[PBEsol] Ta2Al (I41/amd) (remark: doubtful: the average over energy may be far from the value at the Fermi level itself, and can even change the other way): DOS within ~0.4 eV of E_F = 0.522 states/eV per atom
[r²SCAN] zinc-blende BePo, (110) slab, 12.3-Å-thick slab: electron affinity χ = 3.19 eV
[PET-OMAD-S (machine-learned potential)] WTl2Br6 (#87), (101) slab, 5.9-Å-thick slab: surface energy per unit area = 0.06 J m⁻²
[r²SCAN] Ni5Fe4Mn (#83), (110) slab, 11.7-Å-thick slab: DOS within ~0.2 eV of E_F = 0.599 states/eV per atom, spin polarisation near the Fermi level = -52.14 %, maximum local spin moment = 3.668 Bohr magnetons
[PET-OMat-S (machine-learned potential)] ZrHfS (#44): volume per atom = 19.9 Å3/atom
[r²SCAN] Al4Ni3Ru (#123), copper incorporated on the nickel sublattice (next to 8 Al and 6 Ni), 1-in-12 replacement: energy of substitution = 0.83 eV
[r2SCAN+D3(BJ)-ATM+SOC] CuFrAs (#12): DOS within ~0.2 eV of E_F = 0.619 states/eV per atom
[r²SCAN] Al2AgAu2Sr (#164), (10-10) slab, 11.5-Å-thick slab: DOS within ~0.2 eV of E_F = 0.490 states/eV per atom